HfN (hafnium mononitride) (space group Fm-3m), vacancy-mediated migration of Be, at a Hf lattice site with a paired Hf vacancy, rich limits bounded by the pure elements or by spontaneously forming vacancies, no competing compounds included by optB86b-vdW on r2SCAN geometries (remark: the same calculation in r2SCAN missed its lab check; diffusion in real samples may be far faster) -> diffusion activation energy at the equilibrium vacancy concentration under Hf-rich conditions 4.84 eV, diffusion activation energy at the equilibrium vacancy concentration under N-rich conditions 3.18 eV